We ran MACE-MPA-0 (machine-learned potential) on the (10-10) facet of CuPd2Pt3 (P-3m1, no. 164) (4.7 Å film) and found that its surface energy is 1.70 J/m².
We ran vdW-DF-C09 on the La(Ta) defect in 2H-TaSe2 (P63/mmc, no. 194) (1 in 8) (remark: doubtful: the cells may differ in a second way, such as a distortion that only some of them made, so their differences needn't come from the stated change) and found that its density of states within about 0.4 eV of the Fermi level is 0.589 states/eV per atom.
We ran MACE-MPA-0 (machine-learned potential) on Ti2TaP (Cmcm) and found that its bulk modulus is 183 GPa.
When the (1 0 0) facet of double perovskite MoFeSr2O6 (I4/m, no. 87) (5.5 Å film) is calculated with PBEsol, the work function is 3.03 eV.
When the Zn(Al) defect in AlCo2Ir2Ti2Mg (P-4m2, no. 115) (1 in 4) is calculated with N12 (remark: doubtful: it includes the strain energy of another functional's geometry), the substitution energy is 1.13 eV.
We ran r2SCAN on the (1 1 0) facet of WTaGe2Si2 (P4/mmm, no. 123) (4.6 Å film) and found that its theoretical band gap is 0.00 eV.
When the (1 0 1) facet of Zn5Cu4Rh (P4/mmm, no. 123) (5.8 Å film) is calculated with r2SCAN, the work function is 4.24 eV.
When the (001) surface of LaBiO4 (C2/c) (4.1 Å film) is calculated with PBEsol, the electron affinity is 4.68 eV.
When the (010) surface of Ba8Au2P (C2/m) (9.9 Å film) is calculated with HSE06, the work function is 2.23 eV.
We ran PBEsol on SnIrSe (P21/c, no. 14) and found that its hole mass (harmonic mean over directions) is 0.321 m_e, its shear modulus (Hill average) is 76.92 GPa, its Young's modulus (Hill average) is 193.9 GPa, its Poisson's ratio (Hill average) is 0.260 and its longitudinal speed of sound in a polycrystal is 4.693 km/s.
We ran PBEsol on PbLa2O5 (Pbam, no. 55) and found that its theoretical band gap is 0.88 eV.
When Sr substituting for Ba in BaCaZn (P4/mmm) (25% Sr) is calculated with LDA, the density of states within about 0.4 eV of the Fermi level is 0.794 states/eV per atom.
When N substituting for O (site 6 of 6) in MnI2O6 (P21) (4.17% N) is calculated with PBEsol (remark: not the ground state), the net spin moment of the cell is 19 μB and the largest spin moment on one atom is 4.266 μB.
We ran HSE03 on Ni3RhCa2Sb4 (C222, no. 21) and found that its density of states within about 0.4 eV of the Fermi level is 0.452 states/eV per atom.
When the (11-20) facet of AgRh2Sr6 (P-31m, no. 162) (3.7 Å film) is calculated with r2SCAN, the work function is 2.47 eV.
When HgZn2MgSe2Te2 (Pm, no. 6) is calculated with r2SCAN, the volume is 28.2 Å³ per atom.